Crystal  Symmetry  Functional  Result  measured
orthorhombic TaGaO₄  Cmmm  DFT (r2SCAN)  electronic permittivity 4.68; lowest optical vibration at Γ 89 cm⁻¹; highest vibration at Γ, with the longitudinal shift 838 cm⁻¹; lowest polar vibration 89 cm⁻¹; static birefringence 4.06  -
orthorhombic Al₂MgSiP₄  Pmc2₁  DFT (r2SCAN)  electronic permittivity 7.57; lowest optical vibration at Γ 82 cm⁻¹; highest vibration at Γ, with the longitudinal shift 515 cm⁻¹; mean frequency of the polar vibrations 412 cm⁻¹  -
PbZrO3  Pbam  r2SCANh  electronic permittivity 5.32; lowest optical vibration at Γ 29 cm⁻¹; highest vibration at Γ, with the longitudinal shift 790 cm⁻¹  electronic permittivity = 4.8
orthorhombic SrCN₂  Pnnm  r2SCANh  electronic permittivity 2.95; lowest optical vibration at Γ 39 cm⁻¹; highest vibration at Γ, with the longitudinal shift 2196 cm⁻¹  -